[harmonic transition-state theory on RPBE//rev-vdW-DF2] Ir(acac)3(ads) → Ir(CH3C(O)CC(CH3)O)(acac)2(ads) + H(ads) on Al-precovered Ir(211) (4.4 Al/nm²), 1.82 nm² cell, acac: acetylacetonate (remark: may be too fast, as any rise to the separated fragments isn't counted; the reactant is unbound in this method, so this means little): log10 of the forward rate constant in s⁻¹ (200 °C) = 13.0, log10 of the forward rate constant in s⁻¹ (300 °C) = 13.1, log10 of the forward rate constant in s⁻¹ (400 °C) = 13.1
[harmonic transition-state theory on r²SCAN+rVV10//rev-vdW-DF2] elementary step RuF4* → RuF3* + F* on the Al termination of RuAl(100) at 7.4 nm⁻² C precoverage, surface cell area 1.07 nm² (remark: the same calculation in rev-vdW-DF2 missed its lab check on clean surfaces' barriers; the surface itself rearranges; the layer rearranges into a lower form than its reference; the layer has a lower arrangement that the search missed; counts from the reactant's rearranged layer; the search may have missed a lower arrangement of the layer; further bonds break past the saddle): log10 of the forward rate constant in s⁻¹ (200 °C) = 8.7, log10 of the forward rate constant in s⁻¹ (300 °C) = 9.5, log10 of the forward rate constant in s⁻¹ (400 °C) = 10.1
[harmonic transition-state theory on RPBE//rev-vdW-DF2] the reaction RuCl4* → RuCl3* + Cl* on Ru(0001) precovered with 4.9 C2H5 per nm², 1.02 nm² cell (remark: the layer rearranges into a higher form than its reference, and a lower one may exist; the layer has a lower arrangement that the search missed; the barrier may be too high, as the path starts above the reactants' lowest state; the search may have missed a lower arrangement of the layer; may be too fast, as any rise to the separated fragments isn't counted): log10 of the forward rate constant in s⁻¹ (200 °C) = 2.4, log10 of the forward rate constant in s⁻¹ (300 °C) = 4.2, log10 of the forward rate constant in s⁻¹ (400 °C) = 5.5
[harmonic transition-state theory on RPBE//rev-vdW-DF2] the reaction Al(CH3)3* → Al(CH3)2* + CH3* on Al/Ni-terminated NiAl(110) precovered with 1.2 iPr-dad per nm², 1.64 nm² cell, iPr-dad: 1,4-diisopropyl-1,4-diazabutadiene (remark: the reactant is unbound in this method, so this means little): log10 of the forward rate constant in s⁻¹ (200 °C) = 10.1, log10 of the forward rate constant in s⁻¹ (300 °C) = 10.5, log10 of the forward rate constant in s⁻¹ (400 °C) = 10.8
[harmonic transition-state theory on r²SCAN+rVV10//rev-vdW-DF2] SiF2CH3* dissociation to SiFCH3* and F* on Mo/Si-terminated t-MoSi2(110) (remark: the same calculation in rev-vdW-DF2 missed its lab check on barriers): log10 of the forward rate constant in s⁻¹ (200 °C) = 5.7, log10 of the forward rate constant in s⁻¹ (300 °C) = 7.0, log10 of the forward rate constant in s⁻¹ (400 °C) = 7.9, log10 of the backward rate constant in s⁻¹ (300 °C, per site at unit coverages) = 11.8
[harmonic transition-state theory on rev-vdW-DF2] reaction Si3H8* → SiH3SiH2* + SiH3* on Si-terminated PtSi(011) (axes b < a < c) precovered with 3.8 CH2CHCH2 per nm², surface cell area 1.58 nm² (remark: this method missed its lab check on clean surfaces' barriers; the layer rearranges into a higher form than its reference, and a lower one may exist; a lower path, on which other bonds change too, may exist): log10 of the forward rate constant in s⁻¹ (200 °C) = -11.7, log10 of the forward rate constant in s⁻¹ (300 °C) = -7.6, log10 of the forward rate constant in s⁻¹ (400 °C) = -4.7, log10 of the backward rate constant in s⁻¹ (300 °C, per site at unit coverages) = -13.2, log10 of the reaction probability per collision from the gas (300 °C, if the layer doesn't block it) = -20.4
[harmonic transition-state theory on r²SCAN+rVV10//rev-vdW-DF2] SiClF3* → SiF3* + Cl* on F-precovered, Si-terminated tetragonal WSi2(112) (9.6 F/nm²), surface cell area 1.24 nm² (remark: the same calculation in rev-vdW-DF2 missed its lab check on clean surfaces' barriers; the surface itself rearranges; the barrier may be too high, as the path starts above the reactants' lowest state; the layer rearranges into a higher form than its reference, and a lower one may exist; may include a further rebuilding of the surface): log10 of the forward rate constant in s⁻¹ (200 °C) = -12.5, log10 of the forward rate constant in s⁻¹ (300 °C) = -8.2, log10 of the forward rate constant in s⁻¹ (400 °C) = -5.2
[harmonic transition-state theory on optB88-vdW//rev-vdW-DF2] reaction C2H4* + O* → CH2CH* + OH* on the Rh(100) surface (remark: the same calculation in rev-vdW-DF2 missed its lab check on barriers): log10 of the forward rate constant in s⁻¹ (200 °C, per site at unit coverages) = 1.0, log10 of the forward rate constant in s⁻¹ (300 °C, per site at unit coverages) = 2.9, log10 of the forward rate constant in s⁻¹ (400 °C, per site at unit coverages) = 4.2, log10 of the backward rate constant in s⁻¹ (300 °C, per site at unit coverages) = 2.2
[harmonic transition-state theory on rev-vdW-DF2] bond-breaking step CHCC* → CH* + C2* on η2-CuAl(001) (b < c < a) terminated in Al/Cu (remark: this method missed its lab check on barriers; the surface itself rearranges; a much lower path may exist): log10 of the forward rate constant in s⁻¹ (200 °C) = -6.6, log10 of the forward rate constant in s⁻¹ (300 °C) = -3.2, log10 of the forward rate constant in s⁻¹ (400 °C) = -0.7, log10 of the backward rate constant in s⁻¹ (300 °C, per site at unit coverages) = 0.7
[harmonic transition-state theory on optB88-vdW//rev-vdW-DF2] Mo(acac)3(ads) → Mo(CH3C(O)CC(CH3)O)(acac)2(ads) + H(ads) on O-precovered Mo(110) (9.1 O/nm²), 1.75 nm² cell, acac: acetylacetonate (remark: the same calculation in rev-vdW-DF2 missed its lab check on clean surfaces' barriers; the barrier may be too high, as the path starts above the reactants' lowest state; may be too fast, as any rise to the separated fragments isn't counted): log10 of the forward rate constant in s⁻¹ (200 °C) = 2.2, log10 of the forward rate constant in s⁻¹ (300 °C) = 4.1, log10 of the forward rate constant in s⁻¹ (400 °C) = 5.5, log10 of the reaction probability per collision from the gas (300 °C, if the layer doesn't block it) = 0.0
[harmonic transition-state theory on optB88-vdW//rev-vdW-DF2] reaction AlH3(N(CH3)3)* → AlH3* + N(CH3)3* on Al-terminated θ-CuAl2(001) precovered with 1.1 iPr-amd per nm², 1.83 nm² cell, iPr-amd: N,N'-diisopropylacetamidinate (remark: the same calculation in rev-vdW-DF2 missed its lab check on clean surfaces' barriers; may be too fast, as any rise to the separated fragments isn't counted): log10 of the forward rate constant in s⁻¹ (200 °C) = 6.7, log10 of the forward rate constant in s⁻¹ (300 °C) = 7.9, log10 of the forward rate constant in s⁻¹ (400 °C) = 8.8, log10 of the reaction probability per collision from the gas (300 °C, if the layer doesn't block it) = 0.0
[harmonic transition-state theory on RPBE//rev-vdW-DF2] decomposition of chemisorbed or physisorbed CH3CC to surface-bound CH2CC and H on Si/Ti-terminated Ti5Si3(0001) (remark: the program warned about an electronic state): log10 of the forward rate constant in s⁻¹ (200 °C) = -3.2, log10 of the forward rate constant in s⁻¹ (300 °C) = -0.5, log10 of the forward rate constant in s⁻¹ (400 °C) = 1.5, log10 of the backward rate constant in s⁻¹ (300 °C, per site at unit coverages) = -0.5
[harmonic transition-state theory on r²SCAN+rVV10//rev-vdW-DF2] reaction C2* → 2 C* on Al/Co-terminated CoAl(110) precovered with 6.6 AlCl per nm², surface cell area 0.91 nm² (remark: the same calculation in rev-vdW-DF2 missed its lab check on clean surfaces' barriers; the slab's lower magnetic state isn't used): log10 of the forward rate constant in s⁻¹ (200 °C) = -11.7, log10 of the forward rate constant in s⁻¹ (300 °C) = -7.4, log10 of the forward rate constant in s⁻¹ (400 °C) = -4.4, log10 of the backward rate constant in s⁻¹ (300 °C, per site at unit coverages) = -8.9
[harmonic transition-state theory on optB88-vdW//rev-vdW-DF2] the reaction SiH3Cl* → SiH2Cl* + H* on Ni/Si-terminated NiSi(111) precovered with 1.9 dmap per nm², 1.54 nm² cell, dmap: 1-dimethylamino-2-propoxide (remark: the same calculation in rev-vdW-DF2 missed its lab check on clean surfaces' barriers; the layer has a lower arrangement that the search missed): log10 of the forward rate constant in s⁻¹ (200 °C) = 11.4, log10 of the forward rate constant in s⁻¹ (300 °C) = 11.6, log10 of the forward rate constant in s⁻¹ (400 °C) = 11.7, log10 of the reaction probability per collision from the gas (300 °C, if the layer doesn't block it) = 0.0
[harmonic transition-state theory on rev-vdW-DF2] reaction TiCpCl3* + H* → TiCpCl2* + HCl* on Si-terminated TiSi(210) (axes b < c < a) (remark: this method missed its lab check on barriers; only an estimate, as no saddle converged): log10 of the forward rate constant in s⁻¹ (200 °C, per site at unit coverages) = -3.4, log10 of the forward rate constant in s⁻¹ (300 °C, per site at unit coverages) = -0.3, log10 of the forward rate constant in s⁻¹ (400 °C, per site at unit coverages) = 1.9, log10 of the backward rate constant in s⁻¹ (300 °C, per site at unit coverages) = 5.1
[harmonic transition-state theory on RPBE//rev-vdW-DF2] the reaction Ni(CH2CHCH)(Cp)* → Ni(Cp)* + CH2CHCH* on Ni-terminated δ-Ni2Si(100) (axes b < a < c) (remark: an adsorbate's ring lies on the surface, and has nearly left its metal): log10 of the forward rate constant in s⁻¹ (200 °C) = 9.7, log10 of the forward rate constant in s⁻¹ (300 °C) = 10.3, log10 of the forward rate constant in s⁻¹ (400 °C) = 10.8
[harmonic transition-state theory on rev-vdW-DF2] reaction Si3H8* → SiH3SiHSiH3* + H* on Si-terminated CoSi2(111) precovered with 3.4 acac per nm², 1.49 nm² cell, acac: acetylacetonate (remark: this method missed its lab check on clean surfaces' barriers; the layer has a lower arrangement that the search missed; the barrier may be too high, as the path starts above the reactants' lowest state; the surface itself rearranges; the layer rearranges into a higher form than its reference, and a lower one may exist; the barrier may be too low, as DFT didn't follow the whole path): log10 of the forward rate constant in s⁻¹ (200 °C) = 2.4, log10 of the forward rate constant in s⁻¹ (300 °C) = 3.9, log10 of the forward rate constant in s⁻¹ (400 °C) = 5.0, log10 of the reaction probability per collision from the gas (300 °C, if the layer doesn't block it) = -9.7
[harmonic transition-state theory on optB88-vdW//rev-vdW-DF2] Mo(NH2)I4* → Mo(NH2)I3* + I* on the Mo/N-terminated β-Mo2N(001) surface (remark: the same calculation in rev-vdW-DF2 missed its lab check on barriers; close to its periodic image, so may depend on the cell's size; no saddle, as the path falls straight to the products): log10 of the forward rate constant in s⁻¹ (200 °C) = 12.0, log10 of the forward rate constant in s⁻¹ (300 °C) = 12.1, log10 of the forward rate constant in s⁻¹ (400 °C) = 12.2
[harmonic transition-state theory on RPBE//rev-vdW-DF2] the reaction Ti(N(CH3)2)2Cl2* + H* → Ti(N(CH3)2)2Cl* + HCl* on Si-terminated C49-TiSi2(021) (axes a < c < b): log10 of the forward rate constant in s⁻¹ (200 °C, per site at unit coverages) = -2.8, log10 of the forward rate constant in s⁻¹ (300 °C, per site at unit coverages) = -0.1, log10 of the forward rate constant in s⁻¹ (400 °C, per site at unit coverages) = 1.8, log10 of the backward rate constant in s⁻¹ (300 °C, per site at unit coverages) = 7.1
[harmonic transition-state theory on rev-vdW-DF2] elementary step cyclo[C(CH2)CCCHCH]* → cyclo[C(CH)CCCHCH]* + H* on D0₂₃-type ZrAl3(110) with Al termination (remark: this method missed its lab check on barriers): log10 of the forward rate constant in s⁻¹ (200 °C) = 0.5, log10 of the forward rate constant in s⁻¹ (300 °C) = 2.7, log10 of the forward rate constant in s⁻¹ (400 °C) = 4.3, log10 of the backward rate constant in s⁻¹ (300 °C, per site at unit coverages) = 3.2
[harmonic transition-state theory on r²SCAN+rVV10//rev-vdW-DF2] SiH2I2(ads) → SiHI2(ads) + H(ads) on Si-terminated IrSi(011), axes b < a < c, at an F precoverage of 5.1 nm⁻², surface cell area 1.57 nm² (remark: the same calculation in rev-vdW-DF2 missed its lab check on clean surfaces' barriers; it may split as it lands; the saddle is mainly another motion than the bond's breaking): log10 of the forward rate constant in s⁻¹ (200 °C) = 11.8, log10 of the forward rate constant in s⁻¹ (300 °C) = 11.9, log10 of the forward rate constant in s⁻¹ (400 °C) = 12.0
[harmonic transition-state theory on optB88-vdW//rev-vdW-DF2] decomposition of chemisorbed or physisorbed Hf(NH3)I4 to surface-bound Hf(NH2)I4 and H on Hf/N-terminated HfN(100) (remark: the same calculation in rev-vdW-DF2 missed its lab check on barriers; a much lower path may exist): log10 of the forward rate constant in s⁻¹ (200 °C) = -5.1, log10 of the forward rate constant in s⁻¹ (300 °C) = -2.1, log10 of the forward rate constant in s⁻¹ (400 °C) = 0.0, log10 of the backward rate constant in s⁻¹ (300 °C, per site at unit coverages) = -8.1
[harmonic transition-state theory on rev-vdW-DF2] reaction ScBr3* + SiH3* → ScBr2* + SiH3Br* on Sc/Si-terminated ScSi(010) (axes c < a < b) (remark: this method missed its lab check on barriers; no saddle, and the path may rise further): log10 of the forward rate constant in s⁻¹ (200 °C, per site at unit coverages) = -9.4, log10 of the forward rate constant in s⁻¹ (300 °C, per site at unit coverages) = -5.7, log10 of the forward rate constant in s⁻¹ (400 °C, per site at unit coverages) = -3.1, log10 of the backward rate constant in s⁻¹ (300 °C, per site at unit coverages) = 9.5
[harmonic transition-state theory on r²SCAN+rVV10//rev-vdW-DF2] Ta(CH3)(NH2)Cl2* dissociation into Ta(CH3)Cl2* + NH2* on the nitrogen-terminated (10-11) surface of ε-TaN (remark: the same calculation in rev-vdW-DF2 missed its lab check on barriers): log10 of the forward rate constant in s⁻¹ (200 °C) = 5.0, log10 of the forward rate constant in s⁻¹ (300 °C) = 6.6, log10 of the forward rate constant in s⁻¹ (400 °C) = 7.7, log10 of the backward rate constant in s⁻¹ (300 °C, per site at unit coverages) = 0.7